Task: estimate the GGA-PBEsol result for rhombohedral Mg4 S5 Se3 Zn4 [R3m].
Answer: c13 39.85 GPa, c33 111.0 GPa, c44 16.28 GPa, polycrystalline Poisson's ratio ν (Hill average) 0.342, speed of sound (longitudinal, polycrystalline) 5.039 km s⁻¹ and aggregate shear-wave velocity VS 2.469 km s⁻¹

Task: estimate the r²SCAN result for orthorhombic Mg1 S3 Se1 Zn3 [Amm2] (biaxially strained by -1% in the (001) plane).
Answer: strain energy 1.065 meV/atom and average in-plane normal stress (+ tensile, − compressive) -0.818 GPa

Task: estimate the PET-OMat-S (machine-learned potential) result for orthorhombic Sr-Ca-Cu-Ga compound SrCaCuGa [Amm2].
Answer: bulk modulus 31 GPa

Q: What does rigid-ion Morse (force field) give for BaSr3Ca2O6 [C2/m]?
A: The G_VRH is 43.43 GPa, the E_VRH is 110.4 GPa, the largest normal-mode wavenumber at the simulation cell's Brillouin-zone center is 472.5 cm^-1, the polycrystalline Poisson's ratio ν (Hill average) is 0.271, the speed of sound (longitudinal, polycrystalline) is 5.339 km s⁻¹ and the aggregate shear-wave velocity VS is 2.993 km s⁻¹.

Task: estimate the HSE result for trigonal ordered CdS0.5Se0.5 [P3m1] (remark: doubtful: it includes the strain energy of another functional's geometry).
Answer: E − E(P-4m2) 0.66 meV/atom

Q: What does rSCAN give for HfZrN2 [P4/mmm]?
A: The atomic volume is 12 Å³/atom.

Q: What does DFT-LDA give for Ca2PdZn3 [R-3m]?
A: The heat of formation is -0.4 eV atom⁻¹.

Task: estimate the CHGNet 0.3.0+D3(BJ) (machine-learned potential) result for hexagonal Se1 Te2 [P63mc] (remark: doubtful: it relaxed to a cell whose proportions differ from the given one's by over 8%).
Answer: atomic volume 27 Å³/atom

Task: estimate the r²SCAN result for TaMoGa [I4mm].
Answer: in-plane ρ0 × λ (⊥ c) 31.07 10⁻¹⁶ Ω m² and out-of-plane (c-axis) ρλ product 21.41 10⁻¹⁶ Ω m²

Q: What does r²SCAN+rVV10 give for tetragonal silver magnesium aluminum oxide AgMg2AlO4 [I-42m]?
A: The computed lowest direct band-gap energy E_dir is 2.402 eV.

Q: What does WC give for orthorhombic Ni-Al compound Ni5Al3 [Cmmm]?
A: The near-Fermi-level density of states (DOS, window half-width ≈ 0.2 eV) is 0.490 states/eV per atom.

Task: estimate the GGA-PBEsol result for tetragonal scandium molybdenum silicide ScMo2Si2 [P4/mbm].
Answer: bulk modulus 185 GPa

Task: estimate the HSE result for Ta2Si [I4/mcm] (-1.2% uniaxial strain along [100]) (remark: without LO-TO splitting).
Answer: highest phonon wavenumber at q = 0 (without LO–TO splitting) 434 cm^-1

Q: What does r²SCAN+D3(BJ) give for Ba2SnPbO6 [Fm-3m] (remark: doubtful: so small a gap may close between the k-points)?
A: The computed bandgap is 0.0 eV.

Task: estimate the GGA-PBEsol result for monoclinic As3 La6 Sb1 Se2 [C2].
Answer: atomic volume 29 Å³/atom

Task: estimate the HSE result for trigonal Cl6 Na1 Rb1 Te1 [P312] (remark: doubtful: it includes the strain energy of another functional's geometry).
Answer: heat of formation -1.2 eV atom⁻¹

Q: What does GGA-PBEsol give for tetragonal Ag-Pd-Al compound Ag3PdAl3 [I4mm]?
A: The atomic volume is 16 Å³/atom.

Q: What does GGA-PBEsol give for beta-lutetium pyrosilicate (biaxially strained by -3% in the (100) plane)?
A: The lowest zone-center optical phonon frequency (negative if imaginary) is 85.82 cm^-1, the mean clamped-ion dielectric constant is 3.375 and the directionally averaged long-wavelength refractive index is 1.837.
In experiments on Lu2Si2O7 (C2/m), the refractive index is 1.74 (Ce-doped).

Q: What does r²SCAN give for monoclinic Al2Se3 (aluminium selenide) [Cc] (+2% (001) biaxial strain, out-of-plane dimension fixed) (remark: without LO-TO splitting)?
A: The highest phonon wavenumber at q = 0 (without LO–TO splitting) is 419 cm^-1.

Q: What does DFT-LDA give for tetragonal magnesium cadmium zinc selenide Mg2CdZn2Se5 [I-4m2]?
A: The effective mass of electrons is 0.11 m_0.

Q: What does PBEsol+DMFT give for monoclinic F8 Mg1 Nb1 O2 V1 [Cm]?
A: The largest screened d-shell local moment in the paramagnetic phase is 0.047 Bohr magnetons and the maximum equal-time d-shell moment is 1.370 Bohr magnetons.

Q: What does vdW-DF give for tetragonal AgO (silver(I,III) oxide) [P42/mmc]?
A: The lowest zone-center optical phonon frequency (negative if imaginary) is 108.0 cm^-1.

Task: estimate the r²SCAN result for triclinic Cd1 N1 S1 Se2 [P-1] (remark: doubtful: it includes the strain energy of another functional's geometry).
Answer: ΔH_mix relative to CdNSe3 (R-3) and CdNS3 (R-3) -4.912 meV/atom

Task: estimate the PET-OMat-S (machine-learned potential) result for tetragonal Rb2SnBr6 (rubidium hexabromostannate) [I4/m].
Answer: heat of formation -1.4 eV atom⁻¹

Task: estimate the r²SCAN+SOC result for AlInPBi [Pmm2].
Answer: heat of formation -0.2 eV atom⁻¹

Task: estimate the SCAN result for tetragonal Al2 Ga1 P2 Sb1 [I-4m2] (pressure: 1 GPa).
Answer: atomic volume 23 Å³/atom

Q: What does GGA-PBEsol give for triclinic indium bismuth tantalum oxide InBiTa2O8 [P-1] (biaxially strained by +1.6% in the (001) plane)?
A: The strain energy is 4.721 meV/atom and the average in-plane normal stress (+ tensile, − compressive) is 3.655 GPa.

Task: estimate the r²SCAN result for monoclinic ordered Si0.5Ge0.5 [C2/m] (pressure: 2 GPa).
Answer: atomic volume 21 Å³/atom

Q: What does revTPSS give for CaLaPdZn [F-43m]?
A: The heat of formation is -0.4 eV atom⁻¹.

Task: estimate the GGA-PBEsol result for cubic Ag1 Cl6 I1 [Fm-3m].
Answer: lowest zone-center optical phonon frequency (negative if imaginary) -40.96 cm^-1

Task: estimate the GGA-PBEsol result for tetragonal lanthanum platinum silicide LaPtSi3 [I4mm].
Answer: atomic volume 18 Å³/atom

Q: What does GGA-PBEsol give for tetragonal Ta-Pt-Ni compound TaPtNi2 [I4/mmm]?
A: The heat of formation is -0.5 eV atom⁻¹.